Simulation summary

With r²SCAN, we obtain for the point defect Ga_Si (site 3 of 8) in Si8CGe7 [Pm, No. 6] (1/16 substitution) a ΔE_sub of 0.48 eV.